Calculated properties

[PBEsol] Y replacing Hf in the TiN(001)/m-HfO2(010)/TiN(001) stack with 3.7 additional O per square nanometre, 2.8 Å from the electrode surface plane at interface 1, coordinated by 6 O, 9.4×10¹³ cm⁻² (remark: one site in one model; not checked against measurements): formation energy at the electrode's Fermi level (against hcp Y and hcp Hf) = -0.32 eV